formula & symmetry & case & experimental value & functional & result \\
\hline
rubidium telluride & P63/mmc, #194 & at 3 GPa & - & PET-MAD-S 1.6 (machine-learned potential) & lowest zone-centre optic mode frequency (negative when imaginary) 53.03 cm-1 \\
PbGeBr6 & P312 & - & - & vdW-DF-C09 & lowest zone-centre optic mode frequency (negative when imaginary) -27.20 cm-1 \\
CsRb & P4/mmm, #123 & ε_biax = -1.2% in the (001) plane & - & DFT (PBE) & lowest zone-centre optic mode frequency (negative when imaginary) 36.57 cm-1 \\
Mo6Cr7 & R-3m, #166 & - & - & MACE-MPA-0 (machine-learned potential) & lowest zone-centre optic mode frequency (negative when imaginary) 35.05 cm-1 \\
MgCd3Zn2O6 & P3m1, #156 & - & - & SevenNet-0 (machine-learned potential) & lowest zone-centre optic mode frequency (negative when imaginary) 31.88 cm-1 \\
Ga2AlN3 & P63mc, #186 & under +3.38% shear between [0001] and [11-20] & - & DFT (PBEsol) & lowest zone-centre optic mode frequency (negative when imaginary) 79.24 cm-1; mean electronic dielectric constant ε∞ 5.356; orientationally averaged refractive index in the long-wavelength limit 2.314 \\
α-quartz SiO2 & P3121 & -1% uniaxial strain along [0001] & unstrained SiO2 (quartz, P3121): refractive index 1.553 (at 589.3 nm, 293 K), size of the birefringence 0.0093 (single crystal, at 486 nm); unstrained SiO2 (α-quartz, P3121): electronic permittivity 2.4 & DFT (PBEsol) & lowest zone-centre optic mode frequency (negative when imaginary) 125.3 cm-1; mean electronic dielectric constant ε∞ 2.490; orientationally averaged refractive index in the long-wavelength limit 1.578; ne − no 0.006 \\
hexagonal lithium phosphide & - & ε_biax = +1% in the (11-20) plane & - & MACE-MPA-0+D3(BJ) (machine-learned potential) & lowest zone-centre optic mode frequency (negative when imaginary) 130.0 cm-1 \\
B2 HfOs & - & ε_biax = +2% in the (111) plane, all other strains zero & - & DFT (PBE) & lowest zone-centre optic mode frequency (negative when imaginary) 131.6 cm-1 \\
MgGeO2 & Amm2 & - & - & MACE-MPA-0 (machine-learned potential) & lowest zone-centre optic mode frequency (negative when imaginary) -230.1 cm-1 \\
CrNiTe2 & R3m, #160 & - & - & PET-OMat-S (machine-learned potential) & lowest zone-centre optic mode frequency (negative when imaginary) 26.29 cm-1 \\
sodium nitrite & Imm2, #44 & under +4.5% shear between [001] and [100] & unstrained NaNO2 (Imm2): refractive index 1.355 (at 589 nm, least principal value) & DFT (PBEsol) & lowest zone-centre optic mode frequency (negative when imaginary) 129.0 cm-1; mean electronic dielectric constant ε∞ 2.281; orientationally averaged refractive index in the long-wavelength limit 1.510 \\
ZrSi3C4 & R3m, #160 & - & - & DFT (PBEsol) & lowest zone-centre optic mode frequency (negative when imaginary) 47.82 cm-1 \\
Hg3ZnSSe3 & R3m, #160 & - & - & DFT (PBE) & lowest zone-centre optic mode frequency (negative when imaginary) 18.94 cm-1 \\
CdZnGe2O6 & R3, #146 & - & - & DFT (PBEsol) & lowest zone-centre optic mode frequency (negative when imaginary) 109.3 cm-1; mean electronic dielectric constant ε∞ 4.570; orientationally averaged refractive index in the long-wavelength limit 2.138; ne − no -0.025 \\
In2SeS & P-6m2, #187 & - & - & SevenNet-0+D3(BJ) (machine-learned potential) & lowest zone-centre optic mode frequency (negative when imaginary) 18.45 cm-1 \\